DFT results

crystal	space group	case	theory	remark	result	expt.
In3GaTe2Se2	Cm	sheet, 1 layer	hybrid DFT (HSE06)	-	computed band gap 1.99 eV	-
rhombohedral bismuth	R-3m	(0001) surface, 7.8 Å thick film	r2SCAN+D4	-	density of states within about 0.2 eV of the Fermi level 0.146 states/eV per atom	-
ordered ScSbSe₀.₅Te₂.₅	Cm	(010) surface, 6.0 Å thick film	hybrid DFT (HSE06)	-	ionization potential 5.29 eV	-
Ge5STe4	Cm	-	DFT (PBEsol)	-	volume 24.7 Å³/atom	-
zinc-blende Si₀.₅Ge₀.₅	F-43m	(110) surface, slab thickness 17.7 Å, H-passivated	HSE06@PBE	-	computed smallest direct gap 1.423 eV	-
hcp metallic lead	-	(0001) surface, 8.8 Å thick film	DFT (PBE)	doubtful: it includes the strain energy of another functional's geometry	surface energy 0.39 J/m2	Pb (fcc, Fm-3m): mean surface energy 0.56 J/m²
InAs (indium(III) arsenide)	Imm2	neutral As monovacancy, (110) biaxial strain ε = +2.25%, 32-atom cell, As-rich limit	DFT (r2SCAN)	doubtful: it includes the strain energy of another functional's geometry	formation energy 2.94 eV	-
O₄TiV	Cmmm	(010) surface, 6.5 Å thick film	DFT (PBEsol)	-	work function 5.17 eV	-
Nb₂C (niobium subcarbide)	P-3m1	P at the C position, -1% biaxial strain in the (0001) plane, 1/9 doping	PET-MAD-S 1.6 (machine-learned potential)	-	substitution energy 1.19 eV	-
N₃Nb₂Ta	Pmn2₁	S at the N position (next to 5 Nb and 1 Ta), 16.7% S doping	DFT (r2SCAN)	-	lattice constant a 3.006 Å; lattice constant b 8.861 Å; lattice constant c 5.230 Å; mean distance from the doped site to its 6 nearest neighbours 2.382 Å; change in volume per atom 7.042 %	-
ordered Al₁.₅Ga₀.₅O₃	R3	neutral O monovacancy (site 1 of 2), 40-atom host supercell, chemical potentials taken from the elemental phases	MACE-MPA-0 (machine-learned potential)	-	formation energy 7.47 eV	-
SnCSi22	Amm2	-	GFN1-xTB (tight binding)	-	computed band gap 0.39 eV	-
NaFeAs	P4/nmm	(100) surface, 9.7 Å film	DFT (PBEsol)	doubtful	surface energy 1.15 J/m2	-
ordered Si₀.₅Sn₀.₅	F-43m	-	DFT (PBEsol)	-	lattice constant a 5.996 Å	-
Ti8C5	R-3m	neutral C vacancy (site 2 of 3), 26-atom cell	DFT (r2SCAN)	-	mean outward shift of the defect site's first shell of neighbours 0.057 Å; largest shift of a host atom 0.058 Å	-
AsIn₂N	Pmn2₁	(100) surface, 3.9 Å thick film	DFT (PBE)	-	ionization potential 5.09 eV	-